rock salt tantalum monocarbide [#225], +1% biaxial strain in the (001) plane, other dimensions held / GGA-PBEsol / mean distance to the nearest neighbour: 2.220 Å / shortest distance from Ta to its first shell of neighbours: 2.220 Å / longest distance from Ta to its first shell of neighbours: 2.242 Å